* Gd2MoO6 (space group I41/acd): HSE06, on the structure from r2SCAN+U, of the electrons alone, at long wavelengths RI 2.031, optical birefringence 0.002
* monoclinic Gd2SnO5 (space group C2/c, no. 15): HSE06, on the structure from r2SCAN+U, of the electrons alone, at long wavelengths RI 1.979, optical birefringence 0.045
* monoclinic Pb4Zr3TiO12 (space group Pm, no. 6): HSE06, of the electrons alone, at long wavelengths RI 2.289, optical birefringence 0.062
* β-K2SO4-type Ba2SiO4: r2SCAN, of the electrons alone, at long wavelengths RI 1.829, optical birefringence 0.029; vs observed: refractive index 1.83 (at 589 nm, greatest principal value)
* AlTa2O6 (space group Cmmm): r2SCAN, of the electrons alone, at long wavelengths RI 2.889, optical birefringence 0.785
* MgFeGe2O6 (space group C2/c): HSE06, on the structure from r2SCAN+U, of the electrons alone, at long wavelengths RI 1.820, optical birefringence 0.052
* chalcopyrite-type BeSiP2: r2SCAN, of the electrons alone, at long wavelengths RI 2.946, optical birefringence 0.018
* Co2Mn3O8 (space group Pmn21): PBEsol+U, on the structure from r2SCAN+U, of the electrons alone, at long wavelengths RI 2.888, optical birefringence 0.517
* monoclinic ZrMoO5 (space group C2/c, no. 15): HSE06, of the electrons alone, at long wavelengths RI 1.826, optical birefringence 0.149
* orthorhombic Si2ON2 (space group Cmc21, no. 36): r2SCAN, of the electrons alone, at long wavelengths RI 1.790, optical birefringence 0.104; vs observed: refractive index 1.855 (sinoite, at 589 nm, middle principal value)
* tetragonal ScNb2O6 (space group P42/mnm, no. 136): PBEsol+U, of the electrons alone, at long wavelengths RI 2.430, optical birefringence 0.083
* orthorhombic KZrSnF7 (space group Pnma, no. 62): PBE0, of the electrons alone, at long wavelengths RI 1.514, optical birefringence 0.060
* tetragonal Zr3SiO8 (space group I-42m, no. 121): LDA, of the electrons alone, at long wavelengths RI 2.238, optical birefringence 0.072
* tetragonal Na2CaP4O12 (space group P4/nbm, no. 125): r2SCAN, of the electrons alone, at long wavelengths RI 1.581, optical birefringence 0.045
* monoclinic Cs2Ti5O11 (space group C2/m, no. 12): r2SCANh, of the electrons alone, at long wavelengths RI 1.968, optical birefringence 0.223